DFT results

compound; space group; case; theory; remark; result
Ga3 In4 P7; R3m, #160; -; hybrid DFT (HSE06); -; calculated band gap 1.5 eV
In3BN2P2; Pm; on the lattice of Ga3BN2P2; optB86b-vdW; -; density of states within about 0.2 eV of the Fermi level 0.057 states/eV per atom
Al1 La6 Si1 Zn4; I4/mmm, #139; -; r2SCAN+SOC; -; formation energy -0.4 eV/atom
Ga4 O10 Pb3 Sr1; P1, #1; -; MS-B86bl; doubtful: it includes the strain energy of another functional's geometry; formation energy -1.5 eV/atom
Ge2 Hf1 Si2 Ti1; C2, #5; -; DFT (r2SCAN); -; volume 16 Å³/atom
B1 N4 P1 Si1; R3, #146; -; DFT (PBEsol); -; formation energy -1.0 eV/atom
Bi1 La1 O2 Se1; I4mm, #107; -; DFT (r2SCAN); -; "mean electronic relative permittivity 7.625; long-wavelength refractive index (mean over directions) 2.761"
NiPtO3; R-3; -; TASK; -; largest spin moment on one atom 1.676 μB
La2NiPd3As4; C222; -; optB88-vdW; -; density of states within about 0.4 eV of the Fermi level 0.412 states/eV per atom
Cd1 Se1 Te2 Zn2; P2, #3; +1.2% uniaxial strain along [010]; PET-OMAD-S (machine-learned potential); without LO-TO splitting; highest zone-center phonon 202 cm-1
B1 Cl1 Se1; Amm2, #38; +2% uniaxial strain along [010], other dimensions held; HSE06+D3; -; "mean distance to the nearest neighbour 1.799 Å; shortest distance from Se to its first shell of neighbours 1.961 Å; longest distance from Se to its first shell of neighbours 1.961 Å"
C3 Nb1 Ta1 Ti1; P-3m1, #164; -; PET-OMat-S (machine-learned potential); -; "shear modulus (Hill average) 177.3 GPa; Young's modulus (Hill average) 438.9 GPa; elastic constant C11 512.0 GPa; elastic constant C12 156.3 GPa; elastic constant C13 174.4 GPa; elastic constant C33 474.8 GPa"
B2 S3; Cmc21, #36; +1% uniaxial strain along [100]; DFT (r2SCAN); -; "lowest optical phonon at the zone centre (negative if imaginary) 160.6 cm⁻¹; mean electronic relative permittivity 6.663; long-wavelength refractive index (mean over directions) 2.581"
B3 In1 N4; P-43m, #215; +2% biaxial strain in the (111) plane; DFT (r2SCAN); -; volume 8 Å³/atom
Nb1 Ru4 Ti2 W1; P4/mmm, #123; -; rev-vdW-DF2; -; density of states within about 0.2 eV of the Fermi level 1.363 states/eV per atom
Mg1 Pt1 Sb1 Zn1; F-43m, #216; -; r2SCAN+SOC; -; "density of states within about 0.2 eV of the Fermi level 0.470 states/eV per atom; mean Fermi velocity 7.063 10⁵ m/s"